First-principles data

AgInO(AsO4) (C2/c) / r2SCAN+rVV10 / formation energy from the elements: -1.21 eV/atom
AlFeSi (Fdd2) / r2SCAN / computed energy band gap: 0.00 eV